First-principles data

Task: estimate the SevenNet-0 (machine-learned potential) result for CaZrN2 (space group R-3m).
Answer: lowest zone-center optical phonon frequency (negative if imaginary) 108.2 cm^-1

Task: estimate the DFT-PBEsol result for rhombohedral Pb3Sn2S2Se3 (space group R3m) (-0.5% biaxial strain parallel to (11-20)).
Answer: lowest zone-center optical phonon frequency (negative if imaginary) 35.01 cm^-1

Q: What does DFT-HSE06 give for orthorhombic Cu2CdGeS2Se2 (space group Fmm2) (-1.2% biaxial strain parallel to (001))?
A: The lowest zone-center optical phonon frequency (negative if imaginary) is 54.91 cm^-1.

Q: What does DFT-r2SCAN give for tetragonal LaNiGe2Sn (space group I4mm) (fixed LaPtGe2Sn cell)?
A: The lowest zone-center optical phonon frequency (negative if imaginary) is 75.97 cm^-1.

Task: estimate the DFT-r2SCAN result for tetragonal HfRh2Pt (space group P4/mmm) (fixed HfRh2Ni cell).
Answer: lowest zone-center optical phonon frequency (negative if imaginary) 144.3 cm^-1

Q: What does DFT-r2SCAN give for TaWMoAs3 (space group R3) (on the lattice of TaWMoP3)?
A: The lowest zone-center optical phonon frequency (negative if imaginary) is 137.1 cm^-1.

Q: What does MACE-MPA-0 (machine-learned potential) give for TiNbAl (space group P63/mmc) (+1.2% shear strain between [11-20] and [1-100])?
A: The lowest zone-center optical phonon frequency (negative if imaginary) is 88.74 cm^-1.

Q: What does DFT-r2SCAN give for trigonal ordered Mg0.125Zn0.875O (space group P3m1) (+3% biaxial strain parallel to (0001))?
A: The lowest zone-center optical phonon frequency (negative if imaginary) is 89.59 cm^-1, the orientationally averaged electronic relative permittivity εr,∞ is 4.096 and the isotropically averaged refractive index n(λ → ∞) is 2.024.

Q: What does DFT-PBEsol give for tetragonal CaPtN (space group P4/mmm)?
A: The lowest zone-center optical phonon frequency (negative if imaginary) is 140.7 cm^-1, the ab-plane electron-phonon resistivity at 300 K is 34.10 μΩ-cm, the phonon-limited resistivity along the c axis at 300 K is 1.520 μΩ-cm and the electron mean free path at 300 K is 28.72 nm.

Task: estimate the DFT (LDA) result for Ca2SrO3 (space group P-3m1).
Answer: lowest zone-center optical phonon frequency (negative if imaginary) 124.6 cm^-1

Q: What does DFT-HSE06 give for YAg (space group P63/mmc)?
A: The lowest zone-center optical phonon frequency (negative if imaginary) is 89.35 cm^-1.

Q: What does DFT-r2SCAN give for orthorhombic Hg2ZnTe3 (space group Imm2)?
A: The lowest zone-center optical phonon frequency (negative if imaginary) is 21.40 cm^-1, the κl,avg (300 K) is 1.189 W/m-K and the mean phonon thermal conductivity κph at 300 K, excluding phonon-isotope scattering is 1.193 W/m-K.